Li2Mn4FeAlO8 [Cc] by r2SCAN+U → magnetisation with spins free to turn 0.00 T, net moment per magnetic atom with spins free to turn 0.00 μB
Fe4Mo2O9 [P-1] by r2SCAN+U → magnetisation with spins free to turn 0.44 T, net moment per magnetic atom with spins free to turn 1.03 μB
ZnCoMn2O4 [I-42m] by r2SCAN+U → magnetisation with spins free to turn 0.01 T, net moment per magnetic atom with spins free to turn 0.02 μB
YMnScAlO6 [P31m] by r2SCAN → magnetisation with spins free to turn 0.00 T, net moment per magnetic atom with spins free to turn 0.00 μB
Fe3(PO4)(OH)6·3H2O [R3m] by r2SCAN+U+rVV10 → magnetisation with spins free to turn 0.00 T, net moment per magnetic atom with spins free to turn 0.00 μB
Nb2V4O9 [Cc] by r2SCAN → magnetisation with spins free to turn 0.10 T, net moment per magnetic atom with spins free to turn 0.36 μB
ZnMn3O4 [I-42m] by r2SCAN+U → magnetisation with spins free to turn 0.00 T, net moment per magnetic atom with spins free to turn 0.00 μB
CuO (copper(II) oxide) [Cc] by r2SCAN+U → magnetisation with spins free to turn 0.00 T, net moment per magnetic atom with spins free to turn 0.00 μB